crystal, functional, remark, ε_s
non-crystalline Al-Sr-Si-O (cation ratio Al:Sr:Si = 63:31:6), DFT-r2SCAN, a learned potential made the glass, 9.37
non-crystalline Si₃₇O₄₀.₉N₂₂, DFT-r2SCAN, a learned potential made the glass, 5.48